According to LDA, L12 Pd₃Sn has an incompressibility of 194 GPa. At the PET-OMAD-S (machine-learned potential) level, CMgMoNb (space group P3̄m1) shows an incompressibility of 124 GPa. According to PET-MAD-S 1.6 (machine-learned potential), Cs2SnClBr5 (space group I4mm) has an incompressibility of 11 GPa. At the SevenNet-0 (machine-learned potential) level, Cr7Ir (space group P4/mmm) shows an incompressibility of 233 GPa. According to PET-MAD-S 1.6 (machine-learned potential), CLu₂S (space group R3̄m) has an incompressibility of 114 GPa. At the r2SCAN level, Cu₂MnS₄Zr (space group Fmm2) shows an incompressibility of 74 GPa. At the SevenNet-l3i5 (machine-learned potential) level, TiNi7 (space group P-6m2) (on the lattice of VNi7) shows an incompressibility of 225 GPa. At the PET-OMat-S (machine-learned potential) level, Fe₄Ni₅Pt (space group Amm2) shows an incompressibility of 175 GPa. According to PET-OMat-S (machine-learned potential), Ag₃BiNaRb₂Sb (space group R3m) has an incompressibility of 8 GPa. At the PBEsol level, Sr2Te3 (space group P-1) shows an incompressibility of 29 GPa. According to r2SCAN, Pt₇W (space group Fm3̄m) has an incompressibility of 288 GPa. According to PBEsol, As₂Ga₄NP (space group P4̄m2) has an incompressibility of 88 GPa. At the PET-OMat-S (machine-learned potential) level, B3AlN4 (space group Amm2) shows an incompressibility of 296 GPa. According to PET-OMat-S (machine-learned potential), As₂GdY (space group R3̄m) has an incompressibility of 70 GPa. According to MACE-MPA-0 (machine-learned potential), Ca₅Cd₂ (space group C2/c) (remark: doubtful: it relaxed to a cell whose proportions differ from the given one's by over 8%) has an incompressibility of 20 GPa. According to PET-OMAD-S (machine-learned potential), BiIn₄P₃ (space group I4̄2m) has an incompressibility of 53 GPa.